Calculated properties

Compound  Case  Theory  Remark  Molecular adsorption energy (negative if bound) [eV]
non-crystalline SiO2 with 4.1 surface OH groups per square nanometer  MoO2Cl2 adsorbed on a full inhibitor layer of methanesulfonic acid (bound by MeSO3H + OH* → CH3SO3* + H2O; 3.4 per nm²), 1.45 nm² cell  optB88-vdW//r²SCAN+rVV10  not checked against measurements; one patch of a glass that a learned potential made; the slab has a lower form  -0.70